Formula & System & Functional & Remark & Result \\
\hline
amorphous Al$_2$O$_3$ surface bearing 7.2 OH groups per nm² & reaction O-H* + MoCl5 → O-MoCl4* + HCl at a full inhibitor layer of iodoethane (bound by EtI + H* → C2H5* + HI; 4.5 per nm²), less one molecule per cell,, 1.11 nm² supercell, gas pressure 10 Pa & transition-state theory on rev-vdW-DF2//r2SCAN+rVV10 & not checked against measurements; one patch of a glass that a learned potential made; the slab has a lower form; with estimated vibrations & activation energy for reaction out of the adsorbed state from the Arrhenius equation at 400 °C 0.63 eV; log10 of the forward rate constant from the adsorbed state (s⁻¹) at 400 °C 6.9; lg(k$_{rev}$/s⁻¹), T = 400 °C 7.6; log10 γ (γ = reaction probability per collision) at 400 °C -6.1 \\
clean (0001) surface of ruthenium & reaction HfI4 → HfI4* (between the inhibitors) at a full inhibitor layer of bis(dimethylamino)dimethylsilane (bound by SiMe2(NMe2)2 → SiC6H17N2* + ½ H2; 1.9 per nm²), 1.57 nm² supercell, gas pressure 10 Pa & transition-state theory on r2SCAN+rVV10 & not checked against measurements; from a constrained structure, not a true saddle; the inhibitors move aside, over an unknown barrier; the top may be a constrained point on the way into the layer; with estimated vibrations & activation energy for reaction out of the adsorbed state from the Arrhenius equation at 250 °C 0.40 eV; log₁₀ of the Arrhenius prefactor for the surface reaction starting from the adsorbed state, in s⁻¹, at 250 °C 12.7; log10 of the forward rate constant from the adsorbed state (s⁻¹) at 250 °C 8.9; lg(k$_{rev}$/s⁻¹), T = 250 °C -12.9; log10 γ (γ = reaction probability per collision) at 250 °C -5.2 \\
amorphous SiO2 with 4.1 OH per nm² & reaction O-H* + AlMe3 → O-AlMe2* + CH4 (AlMe3 = trimethylaluminium), 1.45 nm² cell, gas at 10 Pa & transition-state theory on r2SCAN+rVV10 & this method missed its lab check on sticking probabilities; one patch of a glass that a learned potential made; the slab has a lower form & activation energy for reaction out of the adsorbed state from the Arrhenius equation at 250 °C 0.14 eV; log₁₀ of the Arrhenius prefactor for the surface reaction starting from the adsorbed state, in s⁻¹, at 250 °C 12.9; log10 of the forward rate constant from the adsorbed state (s⁻¹) at 250 °C 11.5; lg(k$_{rev}$/s⁻¹), T = 250 °C -5.0; log10 γ (γ = reaction probability per collision) at 250 °C 0.0 \\
amorphous Si$_3$N$_4$ film surface with NH$_2$ and NH site densities of 4.3 and 4.3 nm⁻², respectively & reaction N-H* + TiCl4 → N-TiCl3* + HCl at a full inhibitor layer of acetic acid (bound by AcOH + NH2* → C2H3O2* + NH3; 4.3 per nm²), 1.16 nm² supercell, gas pressure 10 Pa & transition-state theory on HSE06-D3(BJ)//r2SCAN+rVV10 & not checked against measurements; its edge-sharing tetrahedra may be unusually reactive; one patch of a glass that a learned potential made; the slab has a lower form; with estimated vibrations & activation energy for reaction out of the adsorbed state from the Arrhenius equation at 250 °C 1.36 eV; log10 of the forward rate constant from the adsorbed state (s⁻¹) at 250 °C 0.0; lg(k$_{rev}$/s⁻¹), T = 250 °C 8.5; log10 γ (γ = reaction probability per collision) at 250 °C -6.3 \\
hydroxylated wurtzite ZnO(0001), with 5.6 bridging OH per nm² & reaction SiMe3(NMe2) → SiMe3* + NMe2* (SiMe3(NMe2) = (dimethylamino)trimethylsilane), 1.08 nm² cell, gas at 10 Pa & transition-state theory on rev-vdW-DF2//r2SCAN+rVV10 & this method missed its lab check on sticking probabilities; includes a rearrangement of the surface; the polar slab has an unscreened field; the saddle may be that of another motion & activation energy for reaction out of the adsorbed state from the Arrhenius equation at 250 °C 0.46 eV; log10 of the forward rate constant from the adsorbed state (s⁻¹) at 250 °C 7.2; log10 of the forward turnover frequency in s⁻¹ at 250 °C, neglecting the reverse reaction -2.6 \\
bare (100) face of TiN & reaction MoO2Cl2 → MoO2Cl* + Cl*, 1.16 nm² supercell, gas pressure 10 Pa & transition-state theory on r2SCAN+rVV10 & this method missed its lab check on sticking probabilities & activation energy for reaction out of the adsorbed state from the Arrhenius equation at 250 °C 0.91 eV; log₁₀ of the Arrhenius prefactor for the surface reaction starting from the adsorbed state, in s⁻¹, at 250 °C 12.6; log10 of the forward rate constant from the adsorbed state (s⁻¹) at 250 °C 3.9; lg(k$_{rev}$/s⁻¹), T = 250 °C 9.2; log10 of the forward turnover frequency in s⁻¹ at 250 °C, neglecting the reverse reaction 3.7 \\
amorphous HfO$_2$ surface bearing 6.7 OH groups per nm² & reaction C2H3O2* + H2 → AcOH + H* at a full inhibitor layer of acetic acid (bound by AcOH + OH* → C2H3O2* + H2O; 6.7 per nm²), 1.19 nm² supercell, gas pressure 10 Pa & transition-state theory on rev-vdW-DF2//r2SCAN+rVV10 & r2SCAN+rVV10 missed its lab check on layers' densities and losses; an approximate top, which may be no true saddle; an unconfirmed saddle; one patch of a glass that a learned potential made; with estimated vibrations & activation energy for reaction out of the adsorbed state from the Arrhenius equation at 250 °C 2.04 eV; log10 of the forward rate constant from the adsorbed state (s⁻¹) at 250 °C -8.1; lg(k$_{rev}$/s⁻¹), T = 250 °C 11.5; log10 γ (γ = reaction probability per collision) at 250 °C -20.6 \\
OH-covered wurtzite CoO(0001) (5.7 bridging OH/nm²) as a model for the native oxide on Co & reaction OH* + aniline → NHPh* + H2O, 1.40 nm² supercell, gas pressure 10 Pa & transition-state theory on HSE06-D3(BJ)//r2SCAN+rVV10 & r2SCAN+rVV10 missed its lab check on sticking probabilities; includes a rearrangement of the surface & activation energy for reaction out of the adsorbed state from the Arrhenius equation at 250 °C 0.57 eV; log10 of the forward rate constant from the adsorbed state (s⁻¹) at 250 °C 7.3 \\
bare Cu(111) & reaction Hf(NEtMe)4 → C12H31HfN4* + H* (by C-H scission; Hf(NEtMe)4 = tetrakis(ethylmethylamido)hafnium) at a full inhibitor layer of butylphosphonic acid (bound by BuPO3H2 → PC4H10O3* + ½ H2; 5.4 per nm²), 1.48 nm² cell, gas at 10 Pa & transition-state theory on r2SCAN+rVV10 & not checked against measurements; a surface atom is drawn up, over an unknown barrier; from a constrained structure, not a true saddle; with estimated vibrations & activation energy for reaction out of the adsorbed state from the Arrhenius equation at 250 °C 4.02 eV; log₁₀ of the Arrhenius prefactor for the surface reaction starting from the adsorbed state, in s⁻¹, at 250 °C 12.4; log10 of the forward rate constant from the adsorbed state (s⁻¹) at 250 °C -26.3; log10 γ (γ = reaction probability per collision) at 250 °C -42.1 \\
bare Pt(111) & reaction Ru(tmm)(CO)3 → Ru(tmm)(CO)2* + CO* (Ru(tmm)(CO)3 = tricarbonyl(trimethylenemethane)ruthenium) at a full inhibitor layer of acetylacetone (enol) (bound by Hacac → C5H7O2* + ½ H2; 2.4 per nm²), less one molecule per cell,, 1.67 nm² cell, gas at 10 Pa & transition-state theory on optB88-vdW//r2SCAN+rVV10 & not checked against measurements; with estimated vibrations & activation energy for reaction out of the adsorbed state from the Arrhenius equation at 250 °C 0.28 eV; log10 of the forward rate constant from the adsorbed state (s⁻¹) at 250 °C 10.4; lg(k$_{rev}$/s⁻¹), T = 250 °C 12.1; log10 of the forward turnover frequency in s⁻¹ at 250 °C, neglecting the reverse reaction 4.2 \\
clean (110) surface of molybdenum & reaction Hf(NMe2)4 → C8H23HfN4* + H* (by C-H scission; Hf(NMe2)4 = tetrakis(dimethylamido)hafnium) at a full inhibitor layer of acetylacetone (enol) (bound by Hacac → C5H7O2* + ½ H2; 3.3 per nm²), less one molecule per cell,, 1.54 nm² supercell, gas pressure 10 Pa & transition-state theory on optB88-vdW//r2SCAN+rVV10 & not checked against measurements; from a constrained structure, not a true saddle; with estimated vibrations & activation energy for reaction out of the adsorbed state from the Arrhenius equation at 250 °C 0.75 eV; log10 of the forward rate constant from the adsorbed state (s⁻¹) at 250 °C 1.9; lg(k$_{rev}$/s⁻¹), T = 250 °C 6.1; log10 γ (γ = reaction probability per collision) at 250 °C -8.8 \\
H/Si(100)-(2×1) at one H per dimer atom & reaction Si-H* + BCl3 → Si-Cl* + BHCl2, 1.18 nm² supercell, gas pressure 10 Pa & transition-state theory on optB88-vdW//r2SCAN+rVV10 & r2SCAN+rVV10 missed its lab check on sticking probabilities & activation energy for reaction out of the adsorbed state from the Arrhenius equation at 250 °C 0.58 eV; log10 of the forward rate constant from the adsorbed state (s⁻¹) at 250 °C 6.0; lg(k$_{rev}$/s⁻¹), T = 250 °C 5.9; log10 γ (γ = reaction probability per collision) at 250 °C -6.9 \\
clean (110) surface of tungsten & reaction Mo(CO)6 → Mo(CO)5* + CO* at a full inhibitor layer of 1,3-dimethylimidazol-2-ylidene (bound by IMe → C5H7N2* + ½ H2; 3.4 per nm²), 1.48 nm² supercell, gas pressure 10 Pa & transition-state theory on optB88-vdW//r2SCAN+rVV10 & not checked against measurements; from a constrained structure, not a true saddle; other bonds change too; the top may be a constrained point on the way into the layer; with estimated vibrations & activation energy for reaction out of the adsorbed state from the Arrhenius equation at 250 °C 0.18 eV; log10 of the forward rate constant from the adsorbed state (s⁻¹) at 250 °C 10.3; lg(k$_{rev}$/s⁻¹), T = 250 °C -5.7; log10 γ (γ = reaction probability per collision) at 250 °C -0.6 \\
amorphous Ta$_2$O$_5$ surface bearing 4.7 OH groups per nm² & reaction O-H* + MoO2Cl2 → O-MoO2Cl* + HCl at a full inhibitor layer of bis(dimethylamino)dimethylsilane (bound by SiMe2(NMe2)2 + H* → SiC4H12N* + C2H7N; 3.1 per nm²), 1.27 nm² supercell, gas pressure 10 Pa & transition-state theory on r2SCAN+rVV10 & not checked against measurements; an unconfirmed saddle; one patch of a glass that a learned potential made; the slab has a lower form; with estimated vibrations & activation energy for reaction out of the adsorbed state from the Arrhenius equation at 400 °C 1.39 eV; log₁₀ of the Arrhenius prefactor for the surface reaction starting from the adsorbed state, in s⁻¹, at 400 °C 13.2; log10 of the forward rate constant from the adsorbed state (s⁻¹) at 400 °C 2.8; lg(k$_{rev}$/s⁻¹), T = 400 °C 13.0; log10 γ (γ = reaction probability per collision) at 400 °C -8.5 \\